{"formula": "(111)-oriented BiLa₃O surface", "sg": "Pm-3m", "xc": "r²SCAN+rVV10", "work function [eV]": 3.2}
{"formula": "(0001)-oriented ordered Zr₀.₂₅Ti₀.₇₅ surface", "sg": "P6₃/mmc", "xc": "r2SCAN", "work function [eV]": 4.3}
{"formula": "(010)-oriented CrB-type yttrium monosilicide surface", "sg": "Cmcm", "xc": "r2SCAN", "work function [eV]": 2.3}
{"formula": "(111)-oriented Pd₁₆B₃ surface", "sg": "C2/c", "xc": "RPBE", "work function [eV]": 4.5}